DFT results

crystal  symmetry  method  mean electron mass [m_e]
Al<sub>3</sub>P<sub>2</sub>As  P3m1  DFT (LDA)  0.32